- CuF6NaSr [P312, trigonal], Cu_i^{×}, pure-element reservoirs, 27-atom supercell: DFT (r2SCAN) (remark: doubtful) formation enthalpy -1.89 eV
- Fe4Nb5Si4 [I4/m, tetragonal], Fe_Nb^{×} (12-fold site), pure-element reservoirs, 26-atom supercell: hybrid DFT (HSE06) (remark: doubtful: it includes the strain energy of another functional's geometry) formation enthalpy -7.84 eV
- beryllium diphosphide (BeP2) [P2_1/c, monoclinic], Cu_i^{×}, 24-atom simulation cell, Be-rich chemical potentials: r2SCAN+D3(BJ)-ATM formation enthalpy 1.76 eV
- MgO2Zn [P-42_1m, tetragonal], V_O^{×} (next to 3 Mg and 1 Zn), pure-element reservoirs, 32-atom supercell: r2SCAN+rVV10 formation enthalpy 5.87 eV